Simulation summary

Q: What does r²SCAN give for NiCr₅Nb₆ (Immm, orthorhombic)?
A: The density is 8.285 g/cm³, the mean distance to the nearest neighbour is 2.655 Å, the lattice constant a is 4.369 Å, the lattice constant b is 6.164 Å, the lattice constant c is 13.04 Å and the mean distance from the Cr site to its first shell of neighbours is 2.761 Å.

Task: estimate the MACE-MPA-0 (machine-learned potential) result for PtTlSbO₆ (P312, trigonal) (remark: without LO-TO splitting).
Answer: highest zone-center phonon 577 cm-1

Q: What does WC give for VOF (P41212)?
A: The density of states within about 0.4 eV of the Fermi level is 0.670 states/eV per atom, the spin polarisation near the Fermi level is 100 % and the largest spin moment on one atom is 1.496 μB.

Q: What does r²SCAN give for AlCoIrTi (F4̄3m, cubic)?
A: The elastic Debye temperature is 455.7 K.

Task: estimate the GGA-PBEsol result for Ag2Si3 (P-3m1).
Answer: density of states within about 0.2 eV of the Fermi level 0.303 states/eV per atom

Task: estimate the GGA-PBEsol result for CoW₅ (Cmmm, orthorhombic) (-2.25% uniaxial strain along [100]).
Answer: density of states within about 0.2 eV of the Fermi level 0.846 states/eV per atom, spin polarisation near the Fermi level -30.78 %, largest spin moment on one atom 1.205 μB, energy relative to the unstrained cell 7.641 meV/atom and uniaxial stress, positive in tension -7.274 GPa

Q: What does r²SCAN give for Pb3Ge5Se2Te6 (Cm) (+1% uniaxial strain along [100])?
A: The electron effective mass is 0.40 m_e.

Task: estimate the PBEsol+SOC result for FeAg₂Se₂O₆ (R3̄m, rhombohedral) (remark: not the ground state).
Answer: density of states within about 0.4 eV of the Fermi level 0.274 states/eV per atom, largest spin moment on one atom 3.577 μB and largest orbital moment on one atom, in size 0.017 μB